DFT results

| compound | symmetry | system | functional | remark | result |
|---|---|---|---|---|---|
| chalcopyrite MgSnAs2 | I-42d | holes | HSE06 with spin–orbit coupling | - | highest power factor over relaxation time (300 K) 7.4 ×10¹⁰ W/(m K² s); highest power factor over relaxation time (600 K) 27 ×10¹⁰ W/(m K² s); highest power factor over relaxation time (900 K) 51 ×10¹⁰ W/(m K² s) |
| orthorhombic CaRuO4 | Pbcn, orthorhombic | T/K = 300 | r2SCAN | - | median free path (heat carriers) 7.7 nm; median speed (heat carriers) 2.2 km/s; median lifetime (heat carriers) 3.6 ps |
| rhombohedral LiHF2 | R-3m, rhombohedral | - | r2SCAN | - | isochoric specific heat at 298 K 1.39 J/(g K) |
| LiAl(PO4)(OH) | P-1 | holes | r2SCAN with spin–orbit coupling | - | Seebeck coefficient at 600 K (doping 1e+18 per cm³) 796 μV/K; Seebeck coefficient at 600 K (doping 1e+19 per cm³) 598 μV/K; Seebeck coefficient at 600 K (doping 1e+20 per cm³) 400 μV/K; Seebeck coefficient at 600 K (doping 1e+21 per cm³) 202 μV/K |
| monoclinic Sr2LaNbO6 | P2_1/c, monoclinic | - | r2SCAN | without LO-TO splitting | top optical phonon 745 cm-1 |
| monoclinic LaAsP4 | P2_1/m, monoclinic | T/K = 600 | r2SCAN | - | cubic forces at classical thermal displacements percent of harmonic 24; four phonon percent of heat carrying phonons scattering 10; tunnelling percent of conductivity 7 |
| tetragonal CuIn2PS2 | I-4m2, tetragonal | hole transport | r2SCAN with spin–orbit coupling | The undoped crystal's own electrons and holes change the coefficient by 10 μV/K or more up to 10¹⁸ per cm³ at 300 K, up to 10¹⁹ at 600 K and up to 10²⁰ at 900 K, and the second set's often at heavier doping and lower temperature too. Those values, of which some even have their sign reversed, hang on the gap, and on giving electrons and holes the same relaxation time. r2SCAN usually makes a gap too narrow. HSE06 gives these bands a gap of 0.97 eV | Seebeck coefficient at 300 K (doping 1e+18 per cm³) 467 μV/K; Seebeck coefficient at 300 K (doping 1e+19 per cm³) 349 μV/K; Seebeck coefficient at 300 K (doping 1e+20 per cm³) 194 μV/K; Seebeck coefficient at 300 K (doping 1e+21 per cm³) 75 μV/K |
| hexagonal CaPdPb | P-62m, hexagonal | - | PBEsol with spin–orbit coupling | - | phonon-limited resistivity at 300 K 44 μΩ cm |
| CrB-type SrSi | - | - | r2SCAN with spin–orbit coupling | The undoped crystal's own electrons and holes change the coefficient by 10 μV/K or more up to 10²¹ per cm³ at 300 K, up to 10²¹ at 600 K and up to 10²¹ at 900 K, and the second set's often at heavier doping and lower temperature too. Those values, of which some even have their sign reversed, hang on the overlap, and on giving electrons and holes the same relaxation time. r2SCAN can close a real gap | undoped carriers of each sign (300 K) 8.4e+20 per cm³; undoped carriers of each sign (600 K) 8.9e+20 per cm³; undoped carriers of each sign (900 K) 9.9e+20 per cm³ |
| hexagonal WSe2 | P-6m2, hexagonal | mobile electrons | r2SCAN with spin–orbit coupling | The undoped crystal's own electrons and holes change the coefficient by 10 μV/K or more up to 10¹⁸ per cm³ at 900 K, and the second set's often at heavier doping and lower temperature too. Those values hang on the gap, and on giving electrons and holes the same relaxation time. r2SCAN usually makes a gap too narrow. HSE06 gives these bands a gap of 1.42 eV | highest power factor over relaxation time (with a coefficient of at least 100 microvolt per K, 300 K) 15 ×10¹⁰ W/(m K² s) |
| orthorhombic Sr2TbCu2GaO7 | Ima2, orthorhombic | - | r2SCAN | - | isochoric specific heat at 298 K 0.415 J/(g K) |
| tetragonal AgCuAl2Se4 | I-42m, tetragonal | T/K = 300 | r2SCAN | - | lattice thermal conductivity 2.3 W/(m K); isotopically pure lattice thermal conductivity 2.3 W/(m K); lattice thermal conductivity in 100 nm grains 1.5 W/(m K); lattice thermal diffusivity 1.4 mm²/s; isochoric heat capacity 1.66 MJ/(m³ K); heat capacity weighted anharmonic linewidth percent of frequency 3.1 |
| tetragonal Al4C2SeS | I-4, tetragonal | - | r2SCAN | signs depend on the cell's orientation | Pockels coefficient (r63) 0.76 pm/V; Pockels coefficient (r41) 0.74 pm/V; Pockels coefficient (r13) 0.05 pm/V; Pockels coefficient (r51) 0.05 pm/V |
| hexagonal Ru7B3 | P6_3mc, hexagonal | - | r2SCAN | - | percent change of axes for 1 percent of volume (a) 0.33; percent change of axes for 1 percent of volume (c) 0.33 |
| rhombohedral RbLaO2 | R-3m, rhombohedral | hole transport | r2SCAN with spin–orbit coupling | - | highest power factor over relaxation time (300 K) 26 ×10¹⁰ W/(m K² s); highest power factor over relaxation time (600 K) 43 ×10¹⁰ W/(m K² s); highest power factor over relaxation time (900 K) 47 ×10¹⁰ W/(m K² s) |
| tetragonal ReGaSi | P4/nmm, tetragonal | mobile electrons | HSE06 with spin–orbit coupling | - | Seebeck coefficient at 900 K (doping 1e+18 per cm³) -61 μV/K; Seebeck coefficient at 900 K (doping 1e+19 per cm³) -419 μV/K; Seebeck coefficient at 900 K (doping 1e+20 per cm³) -301 μV/K; Seebeck coefficient at 900 K (doping 1e+21 per cm³) -130 μV/K |